r²SCAN-D4//ωB97X-D3(BJ) run on intermediate of the gas-phase ligand exchange Rh(acac)(cod) + AlH3 → RhH(cod) + AlH2(acac), singlet, with both the old and the new bonds; acac: acetylacetonate, cod: 1,5-cyclooctadiene (remark: not checked against measurements) finished: enthalpy minus the summed enthalpies of the isolated reactants, all at 298 K = -148.8 kJ/mol
RPBE//PBE0-D3(BJ) run on gas-phase reaction Ni(CH2CHCH2)2 → Ni + CH2CHCH2CH2CHCH2 (remark: not checked against measurements; a ground state's spin is unsure) finished: enthalpy of reaction at 298 K = 306.5 kJ/mol